Simulation summary

compound  space group  system  method  remark  relative energy ΔE with respect to the most favorable terrace site [eV]
Al (aluminum)  Fm$\bar{3}$m  atomic chlorine adsorbed on the (111) surface, unreconstructed, with the B step (close-packed, with a triangular microfacet), on the vicinal (332) surface with terraces 13.1 Å wide, one Cl per 8.5 Å of step, with Cl at the step, bonded to 2 Al of the step's edge  r²SCAN+rVV10 on rescaled PBEsol geometries  not checked against measurements  -0.30